DFT results

At the AMSET without the carriers' screening of phonons (r²SCAN's bands fitted to HSE06's, with spin-orbit coupling) level, Sn2P2S6 [P21/c] shows a relative contribution of polar optical phonons to hole scattering in the pure crystal at 600 K of 96 %, a thermoelectric power factor (PF) anisotropy ratio, best/worst axis, with hole doping optimized for the best axis (AMSET, T = 600 K) of 3.3, an AMSET best-axis power factor S²σ at optimal hole doping at 600 K of 6.8 μW/(cm K²), an electrical conductivity σ computed with AMSET for 10¹⁹ cm⁻³ hole doping at 600 K of 6 S/cm and a μ_h (p = 10¹⁹ cm⁻³, 600 K, AMSET) of 4 cm² V⁻¹ s⁻¹. At the r2SCAN level, the (201) surface of Ca2La2O5 [Cmce] shows a specific surface energy of 1.01 J m⁻². According to r²SCAN+rVV10, TlSe-type In0.5Ga0.5Se [I4/mcm] has a D_calc of 5.62 g cm⁻³, a decomposition energy (negative if stable) of 86 meV/atom, an energy of cohesion of 3.35 eV per atom and a DOS at the Fermi level of 0.03 per eV per atom. At the DD-r²SCANH with spin-orbit coupling level, TaSbO4 [Pnna] shows a calculated energy band gap of 4.63 eV. As measured, TaSbO4 (phase not stated) has a band gap of 3.7 eV (powder).